compound  symmetry  case  experimental value  method  result
Sn2OF5  #12  substitutional phosphorus impurity at the oxygen site, 1/4 substitution  -  hybrid DFT (HSE06)  computed widest gap near the Fermi level 2.341 eV; computed gap between filled and empty levels 2.341 eV; net spin moment of the cell 1 μB; largest spin moment on one atom 0.551 μB
In2ZnGeO6  #146  -  -  DSH  computed widest gap near the Fermi level 4.369 eV; computed gap between filled and empty levels 4.369 eV
Hf2PbSrO6  #38  -  -  PBEsol0  computed widest gap near the Fermi level 5.279 eV; computed gap between filled and empty levels 5.279 eV
Lu3Al5O12  Ia-3d  Hf substituting for Lu, 1 in 12  undoped Lu3Al5O12 (garnet, Ia-3d): band gap 7.0 eV  hybrid DFT (HSE06)  computed widest gap near the Fermi level 5.172 eV; computed gap between filled and empty levels 1.359 eV; net spin moment of the cell 1 μB; largest spin moment on one atom 0.398 μB